DFT results

| formula | space group | system | functional | remark | formation energy [eV] |
|---|---|---|---|---|---|
| Ga4AlP5 | Cm | neutral P interstitial, 30-atom cell, from the pure elements | LDA | doubtful: it includes the strain energy of another functional's geometry | 2.8 |
| Hf₂S₄Se₂Zr | C2/m, #12 | neutral Zr interstitial, 27-atom cell, from the pure elements | rev-vdW-DF2 | doubtful: it includes the strain energy of another functional's geometry | -1.5 |
| TiNbSi4 | Amm2 | neutral Nb-on-Ti antisite, 30-atom cell, from the pure elements | PBEsol | - | 0.6 |
| SSe₂Te₂Zn₅ | Cm, #8 | neutral vacancy on the Zn sublattice (next to 4 Te), 30-atom cell, from the pure elements | r2SCAN+D3(BJ)-ATM | doubtful: it includes the strain energy of another functional's geometry | 1.9 |
| ordered AlP₀.₇₅As₀.₂₅ | R3m, #160 | neutral vacancy on the P sublattice (site 1 of 3), 32-atom cell, from the pure elements | MACE-MPA-0 (machine-learned potential) | - | 3.6 |
| Al₃As₂Ga₃P₄ | Pmm2, #25 | neutral interstitial H, 24-atom cell, from the pure elements | PBE | - | 1.7 |
| As₂Ga₅InSb₄ | P1, #1 | neutral vacancy on the Sb sublattice (site 3 of 4), 24-atom cell, from the pure elements | LDA | doubtful: it includes the strain energy of another functional's geometry | 2.5 |
| C₃Hf₄N₃Nb₂ | Pm, #6 | neutral vacancy on the Nb sublattice (next to 4 C and 2 N), 24-atom cell, from the pure elements | SevenNet-l3i5 (machine-learned potential) | - | 4.0 |
| elemental silver | - | neutral interstitial C, 27-atom cell, from the pure elements | PET-OMAD-S (machine-learned potential) | - | 4.1 |
| CTaV | P3m1, #156 | neutral vanadium interstitial, 27-atom cell, from the pure elements | PBE | - | 4.1 |
| indium(III) arsenide | P3m1, #156 | neutral In interstitial, 36-atom cell, As-rich | PET-OMat-S+D3(BJ) (machine-learned potential) | - | 1.8 |
| Cu₆GaSn | P6̄m2, #187 | neutral interstitial H, 24-atom cell, from the pure elements | PET-OMAD-S (machine-learned potential) | - | 0.3 |
| Al₃Zr₄ | Cmmm, #65 | neutral Al antisite on the Zr site (8-fold site), 28-atom cell, Al-rich | PBE | - | -0.1 |
| A15 triniobium aluminide | - | neutral vacancy on the Al sublattice, 32-atom cell, Al-rich | r2SCAN | - | 4.1 |
| CdMgO₆Zn₄ | P3m1, #156 | neutral Mg antisite on the Zn site (site 4 of 4), 36-atom cell, from the pure elements | LDA | doubtful: it includes the strain energy of another functional's geometry | -2.2 |
| CSi₇ | P4̄m2, #115 | neutral vacancy on the C sublattice, 32-atom cell, C-rich | PET-OMAD-S (machine-learned potential) | - | 0.7 |
| ReSiTi | P6̄2m, #189 | neutral vacancy on the Ti sublattice, 27-atom cell, from the pure elements | r2SCAN | - | 4.8 |
| In₃La | Pm3̄m, #221 | neutral La antisite on the In site, 32-atom cell, La-rich | r2SCAN | - | -0.4 |
| Ge₃PbSi₂ | P3m1, #156 | neutral Ge antisite on the Pb site, 24-atom cell, from the pure elements | PET-OMAD-S (machine-learned potential) | - | -0.9 |
| OsO2 | P42/mnm | neutral Os vacancy, 24-atom cell, O-rich | LDA | doubtful: it includes the strain energy of another functional's geometry | -2.3 |
| Na2H | P-3m1 | neutral Na vacancy, 27-atom cell, H-rich | PET-OMAD-S (machine-learned potential) | - | 0.2 |
| Hf₃N₈Si₃ | R3, #146 | neutral vacancy on the Si sublattice, 28-atom cell, from the pure elements | PBE | - | 7.2 |
| Th₃Y | Pm3̄m, #221 | neutral vacancy on the Y sublattice, 32-atom cell, Th-rich | PBEsol | doubtful | 2.2 |
| C15 Pt₂Y | - | neutral Pt antisite on the Y site, 24-atom cell, Y-rich | LDA | - | 3.5 |